DFT results

optB86b-vdW gives an antiparallel bilayer of boron phosphide sliding from Ab Ba to Ab Cb stacking (stacking listed bottom to top, anions in uppercase) (remark: not checked against measurements) a lattice constant (fixed at the monolayer value) of 3.212 Å.